Ca4Cd2As2Te3 [P-3m1, #164] was studied in r2SCAN+rVV10, where its formation energy from the elements equals -1.39 eV/atom.

Within r2SCAN meta-GGA, Ba3NTe [Pm-3m, #221] is found to have a formation energy from the elements of -1.06 eV/atom.

Within r2SCAN+rVV10, La4NiBi3S [R3m, #160] is found to have a formation energy from the elements of -1.33 eV/atom.

Within r2SCAN+rVV10, Sr2MgSb2 [P42/mcm] is found to have a formation energy from the elements of -1.05 eV/atom.

Within r2SCAN meta-GGA, Ba3Pt2O7 [Cc, #9] is found to have a formation energy from the elements of -1.85 eV/atom.

NaYP2S6 [P-1, #2] was studied in r2SCAN meta-GGA, where its formation energy from the elements equals -1.09 eV/atom.

Within r2SCAN meta-GGA, K4MgWN4 [I222, #23] is found to have a formation energy from the elements of -0.54 eV/atom.

Na2Y4SnSe2S6 [C2/m] was studied in r2SCAN meta-GGA, where its formation energy from the elements equals -1.93 eV/atom.

Within r2SCAN meta-GGA, Bi4NiPd8Te6 [P3m1, #156] is found to have a formation energy from the elements of -0.31 eV/atom.

Within r2SCAN meta-GGA, Ti4Nb2SnB10S2 [P-6m2, #187] is found to have a formation energy from the elements of -0.99 eV/atom.

Within r2SCAN meta-GGA, CaNd2Os3Si9 [Fmm2] is found to have a formation energy from the elements of -0.57 eV/atom.

LaNb3O6 [P6322, #182] was studied in r2SCAN meta-GGA, where its formation energy from the elements equals -2.99 eV/atom.

KNa3Pt4As4S8 [P1] was studied in rev-vdW-DF2, where its formation energy from the elements equals -0.67 eV/atom.

NiPd4SnSi [P4/mmm, #123] was studied in r2SCAN meta-GGA, where its formation energy from the elements equals -0.50 eV/atom.

CsAlF4 [P4/mbm, #127] was studied in r2SCAN+rVV10, where its formation energy from the elements equals -3.70 eV/atom.

MnTiN2 [P2/c] was studied in r2SCAN meta-GGA, where its formation energy from the elements equals -1.21 eV/atom.

Within r2SCAN+U, Fe3Sb2O10 [P42/mnm, #136] is found to have a formation energy from the elements of -1.58 eV/atom.

Within r2SCAN meta-GGA, Pt7Cu3Al2 [C2/m, #12] is found to have a formation energy from the elements of -0.40 eV/atom.

CaBiO(CO3)F [C2/m, #12] was studied in r2SCAN meta-GGA, where its formation energy from the elements equals -2.25 eV/atom.

VP2O6 [C2/c, #15] was studied in r2SCAN meta-GGA, where its formation energy from the elements equals -2.37 eV/atom.

Within r2SCAN meta-GGA, CoMnMoN3 [Cm, #8] is found to have a formation energy from the elements of -0.40 eV/atom.

Within HSE06 hybrid DFT, Ca3SnTe4 [Cmmm, #65] is found to have a formation energy from the elements of -1.43 eV/atom.

Within r2SCAN meta-GGA, Sc2Zr2Tl4C3 [P-3m1, #164] is found to have a formation energy from the elements of -0.59 eV/atom.

Sr3B8O13F4 [Cm, #8] was studied in r2SCAN meta-GGA, where its formation energy from the elements equals -3.03 eV/atom.